PBEsol predicts that CsS2V (C2/c) (uniaxial [010] strain of -1%) has an average volume per atom of 29 Å3/atom.

optB88-vdW gives HfPdZnZr (P4mm) an average volume per atom of 19 Å3/atom.

r2SCAN predicts that AlInPSb (Pmm2) (-3% biaxial strain parallel to (001)) has a unit cell dimension a of 4.085 Å, a cell length b of 4.157 Å, a lattice parameter c of 6.220 Å, a crystal density of 4.630 g/cm^3, an average nearest-neighbor distance of 2.501 Å and a shortest P–neighbor distance in the first coordination shell of 2.411 Å.

PET-MAD-S 1.6 (machine-learned potential) gives Al2HfTi (P4/mmm) (strained +4.5% in shear between [001] and [110]) an energy relative to the unstrained structure of 11.66 meV/atom and a shear stress of 4.770 GPa.

LDA gives CuNiRhSn (F-43m) a density of states N(E) averaged over approximately EF ± 0.2 eV of 0.611 states/eV per atom and an average Fermi velocity of 4.514 10⁵ m/s.

HSE06 predicts that Rb2S4SnTh (P2/m) has a theoretical minimum direct band gap of 2.315 eV.

PBEsol+D3 gives Cd3SSe2 (Imm2) a theoretical minimum direct band gap of 0.579 eV.

LDA predicts that CuRu2W (P4/mmm) has a formation energy of 0.2 eV/atom.